First-principles data

ferromagnetic Ni(100) with one Ni atom at a depth of 3.4 Å replaced by Mg | RPBE on rescaled rev-vdW-DF2 geometries (remark: the same calculation in rev-vdW-DF2 missed its lab check on pure metals) | substitution energy of Mg for Ni relative to solid Mg and ferromagnetic bulk Ni: -0.12 eV | energy of segregation from the corresponding site 5.2 Å deep to this site (negative if favorable): 0.02 eV